amorphous SiO2 film surface with an areal OH density of 4.1/nm², reaction [C6H4N3]* + HfCl4 → Cl* + [C6H4N3]HfCl3 at a full inhibitor layer of benzotriazole (bound by benzotriazole + OH* → C6H4N3* + H2O; 2.1 per nm²), less one molecule per cell,, 1.45 nm² supercell, gas pressure 10 Pa
functional: transition-state theory on HSE06-D3(BJ)//r2SCAN+rVV10
remark: not checked against measurements; an unconfirmed saddle; one patch of a glass that a learned potential made; the reference layer relaxed to a lower form; the slab has a lower form; with estimated vibrations
log10 of the site-normalised net rate (s⁻¹) at 150 °C, parallel reactions not considered: -7.2
log10 of the site-normalised net rate (s⁻¹) at 250 °C, parallel reactions not considered: -3.0
log10 of the site-normalised net rate (s⁻¹) at 350 °C, parallel reactions not considered: -2.0

amorphous HfO2 film surface with an areal OH density of 6.7/nm², reaction nPrCOOH → C4H7O2* + H* (by O-H scission; nPrCOOH = butanoic acid), 1.19 nm² supercell, gas pressure 10 Pa
functional: transition-state theory on HSE06-D3(BJ)//r2SCAN+rVV10
remark: r2SCAN+rVV10 missed its lab check on sticking probabilities; no saddle was found; one patch of a glass that a learned potential made; other bonds change too; the product can fall back, so it assumes a further step that takes 1 s
log10 of the site-normalised net rate (s⁻¹) at 150 °C, parallel reactions not considered: 4.2
log10 of the site-normalised net rate (s⁻¹) at 250 °C, parallel reactions not considered: 1.0
log10 of the site-normalised net rate (s⁻¹) at 350 °C, parallel reactions not considered: -1.4
log10 of the site-normalised net rate (s⁻¹) at 450 °C, parallel reactions not considered: -3.2

amorphous Al2O3 film surface with an areal OH density of 7.2/nm², reaction O-H* + MoCl5 → O-MoCl4* + HCl at a full inhibitor layer of ethanol (bound by EtOH + OH* → C2H5O* + H2O; 5.4 per nm²), 1.11 nm² supercell, gas pressure 10 Pa
functional: transition-state theory on optB88-vdW//r2SCAN+rVV10
remark: not checked against measurements; from a constrained structure, not a true saddle; one patch of a glass that a learned potential made; the slab has a lower form; with estimated vibrations
log10 of the site-normalised net rate (s⁻¹) at 250 °C, parallel reactions not considered: -11.5
log10 of the site-normalised net rate (s⁻¹) at 400 °C, parallel reactions not considered: -9.5
log10 of the site-normalised net rate (s⁻¹) at 550 °C, parallel reactions not considered: -8.2

clean W(110), reaction MoO2Cl2 → MoOCl2* + O* at a full inhibitor layer of butanal (bound by butanal → C4H7O* + ½ H2; 4.0 per nm²), 1.48 nm² supercell, gas pressure 10 Pa
functional: transition-state theory on r2SCAN+rVV10
remark: not checked against measurements; the inhibitors move aside, over an unknown barrier; the product can fall back, so it assumes a further step that takes 1 s; with estimated vibrations
log10 of the site-normalised net rate (s⁻¹) at 250 °C, parallel reactions not considered: 4.2
log10 of the site-normalised net rate (s⁻¹) at 400 °C, parallel reactions not considered: 1.6
log10 of the site-normalised net rate (s⁻¹) at 550 °C, parallel reactions not considered: -1.2

non-crystalline Si3N4 with 4.3 surface NH2 and 4.3 surface NH per square nanometer, reaction [CH3O3S]* + MoO2Cl2 → Cl* + [CH3O3S]MoO2Cl at a full inhibitor layer of methanesulfonic acid (bound by MeSO3H + NH2* → CH3SO3* + NH3; 3.4 per nm²), less one molecule per cell,, 1.16 nm² supercell, gas pressure 10 Pa
functional: transition-state theory on rev-vdW-DF2//r2SCAN+rVV10
remark: not checked against measurements; its edge-sharing tetrahedra may be unusually reactive; one patch of a glass that a learned potential made; the slab has a lower form; with estimated vibrations
log10 of the site-normalised net rate (s⁻¹) at 250 °C, parallel reactions not considered: -15.0
log10 of the site-normalised net rate (s⁻¹) at 400 °C, parallel reactions not considered: -11.9
log10 of the site-normalised net rate (s⁻¹) at 550 °C, parallel reactions not considered: -9.9

clean Ru(0001), reaction Hf(OtBu)4 → Hf(OtBu)3* + OtBu* (Hf(OtBu)4 = tetrakis(tert-butoxo)hafnium) at a full inhibitor layer of butylphosphonic acid (bound by BuPO3H2 → PC4H10O3* + ½ H2; 5.7 per nm²), 1.57 nm² supercell, gas pressure 10 Pa
functional: transition-state theory on r2SCAN+rVV10
remark: not checked against measurements; a surface atom is drawn up, over an unknown barrier; from a constrained structure, not a true saddle; the final products' energy is unknown; the reference layer relaxed to a lower form; with estimated vibrations
log10 of the site-normalised net rate (s⁻¹) at 150 °C, parallel reactions not considered: -83.3
log10 of the site-normalised net rate (s⁻¹) at 250 °C, parallel reactions not considered: -68.4
log10 of the site-normalised net rate (s⁻¹) at 350 °C, parallel reactions not considered: -58.2

clean Cu(111), reaction [C6H5S]* + Ru(tmm)(CO)3 → [C6H5S]Ru(tmm)(CO)2* + CO (Ru(tmm)(CO)3 = tricarbonyl(trimethylenemethane)ruthenium) at a full inhibitor layer of benzenethiol (bound by PhSH → C6H5S* + ½ H2; 5.4 per nm²), 1.48 nm² supercell, gas pressure 10 Pa
functional: transition-state theory on optB88-vdW//r2SCAN+rVV10
remark: not checked against measurements; from a constrained structure, not a true saddle; the final products' energy is unknown; with estimated vibrations
log10 of the site-normalised net rate (s⁻¹) at 150 °C, parallel reactions not considered: -110.3
log10 of the site-normalised net rate (s⁻¹) at 250 °C, parallel reactions not considered: -89.4
log10 of the site-normalised net rate (s⁻¹) at 350 °C, parallel reactions not considered: -75.1

amorphous Ta2O5 film surface with an areal OH density of 4.7/nm², reaction O-H* + Mo(cht)(CO)3 → O-Mo(CO)3(cht·H)* (Mo(cht)(CO)3 = tricarbonyl(cycloheptatriene)molybdenum), 1.27 nm² supercell, gas pressure 10 Pa
functional: transition-state theory on r2SCAN+rVV10
remark: this method missed its lab check on sticking probabilities; one patch of a glass that a learned potential made; the product can fall back, so it assumes a further step that takes 1 s; the saddle may be that of another motion; the slab has a lower form; with estimated vibrations
log10 of the site-normalised net rate (s⁻¹) at 150 °C, parallel reactions not considered: -5.4
log10 of the site-normalised net rate (s⁻¹) at 250 °C, parallel reactions not considered: -6.5
log10 of the site-normalised net rate (s⁻¹) at 350 °C, parallel reactions not considered: -7.9
log10 of the site-normalised net rate (s⁻¹) at 450 °C, parallel reactions not considered: -8.9